1. hydroxylated monoclinic HfO2(-111), with 2.3 terminal OH and 2.3 bridging OH per nm², reaction O-HfBr3* + H2O → O-HfBr2(OH)* + HBr (co-reactant's ligand exchange; following O-H* + HfBr4 → O-HfBr3* + HBr; the grafted Hf is bonded to two O and one OH of the surface), 1.31 nm² cell: HSE06-D3(BJ)//r2SCAN+rVV10 (remark: not checked against measurements) adsorption energy before reaction (negative if bound) -1.66 eV
2. bare Ru(0001), bis(ethylcyclopentadienyl)ruthenium adsorbed on a full inhibitor layer of ethanethiol (bound by EtSH → C2H5S* + ½ H2; 6.3 per nm²), 1.57 nm² cell, gas at 10 Pa: transition-state theory on rev-vdW-DF2//r2SCAN+rVV10 (remark: not checked against measurements; with estimated vibrations) log10 of the equilibrium fractional coverage by the intact molecule, ignoring reactions (250 °C) -9.6
3. pristine Mo(110), C atom (in C12H11Mo; bonded to 2 C, and to 3 Mo of the surface) of reacted Mo(C6H6)2 (split into C12H11Mo (on Mo) and H (on Mo)), coverage 0.89 × 10¹⁴ cm⁻²: RPBE ΔSCF on r2SCAN+rVV10 geometries (remark: not checked against measurements; other products may be lower) core-level C 1s binding-energy shift (relative to C bonded to H, 2 C and Mo in gaseous Mo(C6H6)2, after adding the adsorbate-free surface's work function) -1.84 eV
4. SiCl4 adsorbed on α-quartz SiO2(10-10) with 7.6 vicinal silanols per nm², intact molecule, surface coverage 0.76 nm^-2: r2SCAN+rVV10 deformation energy of the surface 0.01 eV, deformation energy of the adsorbate 0.00 eV, interaction energy of the deformed adsorbate and surface -0.39 eV, nonlocal dispersion term of the adsorption energy -0.25 eV, zero-point energy change on adsorption 0.01 eV, highest harmonic wavenumber of the adsorbate 613 cm-1
5. underdense amorphous InGaZnO4 of density 4.75 g/cm³, O atom (of a hydroxyl; neighbours Zn at 2.00 Å (which has 3 O), Zn at 2.04 Å (5 O); H at 0.968 Å; 0.97 Å from the defect) at interstitial H (charge -1; as a hydroxyl; nearest metals Zn at 2.5 Å, Zn at 2.5 Å, Zn at 3.2 Å, Ga at 3.6 Å and In at 3.6 Å): HSE06 on r2SCAN geometries (remark: such values missed their lab check; a learned potential made the glass; metals trap two of the electrons, and in HSE06 such forms are almost never as stable as charge +1) quadrupole coupling C_Q of ¹⁷O -6.97 MHz, field-gradient asymmetry η 0.36
6. the reaction SiHI3* → SiI3* + H* on Cu(111): r2SCAN+rVV10//rev-vdW-DF2 (remark: the same calculation in rev-vdW-DF2 missed its lab check; it probably has a faster way to split; no saddle was found on the path; further bonds break past the saddle) energy of the proposed path's top above the adsorbed reactant 0.25 eV, energy of the proposed path's top relative to the gas-phase reactant -0.90 eV
7. thermal ALD of NiSi on Ni/Si-terminated NiSi(111) from Ni(dmap)2, then SiH4, doses: 10 Pa for 2 s then 100 Pa for 10 s, with 5 s purges, dmap: 1-dimethylamino-2-propoxide: a mean-field microkinetic model on rev-vdW-DF2 (worse than guessing on published processes) (remark: this model missed its lab check; the precursor already loosens a ligand as it lands; the model has no sink for the precursor's carbon, so any that stays limits growth; saturation is unsure, as dense layers rebuild the surface; no growth of NiSi, with solid SiO2 favoured; that may be false, as this functional puts deposition too far uphill) net Ni growth per cycle (100 °C) 0.00 atoms/nm², net Si growth per cycle (100 °C) 0.00 atoms/nm², net Ni growth per cycle (300 °C) 0.00 atoms/nm², net Si growth per cycle (300 °C) 0.0092 atoms/nm²
8. silicon, calcium interstitial defect, μ_tot(q = +2) = 0 μB, μ_tot(q = +1) = 1 μB: r²SCAN (remark: depends on the cell's size; such values missed their lab check) emission width at 0 K (hole capture at charge +1) 0.06 eV